CaScAsF₂ [P3m1] | HSEsol | calculated bandgap energy: 2.1 eV
BaSr4MgSiTe4 [P4/nmm] | hybrid DFT (HSE06) | calculated bandgap energy: 0.0 eV
Co₄Sn₃Sb₆S₃ [R-3] | hybrid DFT (HSE06) | calculated bandgap energy: 0.7 eV
Sn₆As₇P [C2] | hybrid DFT (HSE06) | calculated bandgap energy: 1.1 eV
La₅NdAl₆O₁₈ [P321] | an optimally tuned hybrid (remark: 4f levels left out) | calculated bandgap energy: 6.2 eV
Sr₈Zr₃TiGe₄O₂₄ [Pm-3m] | DFT (r2SCAN) | calculated bandgap energy: 3.5 eV
SrTeO₃ [P2₁/c] | hybrid DFT (HSE06) | calculated bandgap energy: 5.1 eV
Lu₂Ta₃N₄ [I4/mmm] | DFT (r2SCAN) | calculated bandgap energy: 0.0 eV